First-principles data

formation of the InF<sub>2</sub>⁻ product ion from gas-phase InF<sub>2</sub>(NH<sub>2</sub>)⁻ by NH<sub>2</sub> loss by ωB97M-V//ωB97X-D3(BJ) (remark: not checked against measurements) → dissociation energy at 0 K 1.38 eV
unimolecular decomposition of ZrO⁻ to Zr and O⁻ in vacuum by ωB97M-V//ωB97X-D3(BJ) (remark: not checked against measurements; an atom's spin-orbit lowering may be too small) → dissociation energy at 0 K 7.25 eV
SiHCl<sub>2</sub>I⁺ → H⁺ + SiCl<sub>2</sub>I in the gas phase by ωB97M-V//ωB97X-D3(BJ) (remark: not checked against measurements) → dissociation energy at 0 K 7.56 eV
gas-phase dissociation SnH2(NMe2)⁻ → SnH2 + NMe2⁻ by ωB97M-V//ωB97X-D3(BJ) (remark: not checked against measurements) → dissociation energy at 0 K 2.97 eV
the gas-phase dissociation ReOCl⁺ → ReO⁺ + Cl by ωB97M-V//ωB97X-D3(BJ) (remark: not checked against measurements; a ground state's spin is unsure) → dissociation energy at 0 K 4.26 eV
the gas-phase dissociation WO(NMe2)2⁻ → WO(NMe2)⁻ + NMe2 by ωB97M-V//ωB97X-D3(BJ) (remark: not checked against measurements; a ground state's spin is unsure) → dissociation energy at 0 K 3.27 eV
the gas-phase dissociation HfCpCl⁺ → HfCl + Cp⁺ by ωB97M-V//ωB97X-D3(BJ) (remark: not checked against measurements) → dissociation energy at 0 K 6.38 eV
gas-phase dissociation Mg(allyl)⁻ → Mg + allyl⁻ by ωB97M-V//ωB97X-D3(BJ) (remark: not checked against measurements) → dissociation energy at 0 K 1.00 eV
the gas-phase dissociation MoCl3(PMe3)2⁺ → MoCl2(PMe3)2⁺ + Cl by ωB97M-V//ωB97X-D3(BJ) (remark: not checked against measurements; a ground state's spin is unsure) → dissociation energy at 0 K 3.52 eV
the gas-phase dissociation CHFClI⁻ (in loosely held pieces) → CHClI⁻ + F by ωB97M-V//ωB97X-D3(BJ) (remark: not checked against measurements) → dissociation energy at 0 K 4.24 eV
the gas-phase dissociation C6F14⁺ → CF3CF2CF2CF2CF2CF2⁺ + F, parent molecule: perfluorohexane by ωB97M-V//ωB97X-D3(BJ) (remark: not checked against measurements) → dissociation energy at 0 K 2.44 eV
unimolecular decomposition Mg(SiH<sub>3</sub>)Cl⁻ → Cl + Mg(SiH<sub>3</sub>)⁻ in vacuum by ωB97M-V//ωB97X-D3(BJ) (remark: not checked against measurements) → dissociation energy at 0 K 4.36 eV